Simulation summary

## TiN(100) (clean surface), H2 adsorbed on a full inhibitor layer of trichloro(propyl)silane (bound by Si(nPr)Cl3 → SiC3H7Cl2* + Cl*; 1.7 per nm²), surface cell area 1.78 nm²
r2SCAN+rVV10 results
remark: this method missed its lab check on layers' densities and losses
molecular adsorption energy (negative if bound): -0.32 eV

## bare W(110) surface, tetrakis(dimethylamido)hafnium adsorbed on a full inhibitor layer of hexanethiol (bound by HexSH → C6H13S* + ½ H2; 6.1 per nm²), surface cell area 1.48 nm²
optB88-vdW//r2SCAN+rVV10 results
remark: not checked against measurements
molecular adsorption energy (negative if bound): -0.71 eV

## Cl-covered m-HfO2(-111) (terminal: 2.3 nm⁻², bridging: 6.9 nm⁻²), tetrakis(dimethylamido)hafnium adsorbed, surface cell area 1.31 nm²
HSE06-D3(BJ)//r2SCAN+rVV10 results
remark: not checked against measurements; includes the strain of a crowded layer
molecular adsorption energy (negative if bound): -0.92 eV

## amorphous SiO2 with 4.1 OH per nm², Co(CO)3(NO) adsorbed on a full inhibitor layer of (dimethylamino)trimethylsilane (bound by SiMe3(NMe2) + H* → SiC3H9* + C2H7N; 2.8 per nm²), 1.45 nm² cell
rev-vdW-DF2//r2SCAN+rVV10 results
remark: not checked against measurements; one patch of a glass that a learned potential made; the slab has a lower form
molecular adsorption energy (negative if bound): -0.37 eV

## bare Ru(0001) surface, bis(ethylcyclopentadienyl)ruthenium adsorbed on a full inhibitor layer of FC6H4NH2 (bound by FC6H4NH2 → C6H5NF* + ½ H2; 2.5 per nm²), surface cell area 1.57 nm²
rev-vdW-DF2//r2SCAN+rVV10 results
remark: not checked against measurements
molecular adsorption energy (negative if bound): -0.75 eV

## bare Cu(111) surface, tricarbonyl(trimethylenemethane)ruthenium adsorbed on a full inhibitor layer of isopropanol (bound by iPrOH → C3H7O* + ½ H2; 3.4 per nm²), surface cell area 1.48 nm²
optB88-vdW//r2SCAN+rVV10 results
remark: not checked against measurements
molecular adsorption energy (negative if bound): -0.67 eV